Simulation summary

triclinic CoMnS3 (space group P-1, no. 2) by r2SCAN -> elastic constant (C45) -2.9 GPa, elastic constant (C46) -2.0 GPa, elastic constant (C56) -12.4 GPa
monoclinic CaNbAl11 (space group C2/m, no. 12) by r2SCAN -> elastic constant (C11) 166 GPa, elastic constant (C12) 44.1 GPa, elastic constant (C13) 45.8 GPa, elastic constant (C22) 163 GPa, elastic constant (C23) 61.3 GPa, elastic constant (C33) 149 GPa
trigonal SrPdV2O8 (space group P-3m1, no. 164) by r2SCAN -> elastic constant (C11) 147 GPa, elastic constant (C12) 76.4 GPa, elastic constant (C13) 52.0 GPa, elastic constant (C33) 106 GPa, elastic constant (C44) 14.3 GPa, elastic constant (C14) 16.0 GPa
orthorhombic ScAlN2 (space group Pmc21, no. 26) by r2SCAN -> elastic constant (C44) 115 GPa, elastic constant (C55) 96.4 GPa, elastic constant (C66) 27.9 GPa
trigonal HfVI6 (space group P-31m, no. 162) by r2SCAN+U+rVV10 -> elastic constant (C11) 22.8 GPa, elastic constant (C12) 5.3 GPa, elastic constant (C13) 3.7 GPa, elastic constant (C33) 50.0 GPa, elastic constant (C44) 4.6 GPa, elastic constant (C15) -0.1 GPa
cubic YMgCuAg (space group F-43m, no. 216) by r2SCAN -> elastic constant (C11) 99.3 GPa, elastic constant (C12) 60.3 GPa, elastic constant (C44) 17.3 GPa
monoclinic NiCo2Se4 by r2SCAN -> elastic constant (C44) 62.5 GPa, elastic constant (C55) 47.0 GPa, elastic constant (C66) 37.7 GPa, elastic constant (C15) -16.5 GPa, elastic constant (C25) 6.9 GPa, elastic constant (C35) -8.1 GPa
MgIr2Ga2 (space group P4/mbm) by r2SCAN -> elastic constant (C11) 252 GPa, elastic constant (C12) 172 GPa, elastic constant (C13) 112 GPa, elastic constant (C33) 324 GPa, elastic constant (C44) 68.3 GPa, elastic constant (C66) 47.3 GPa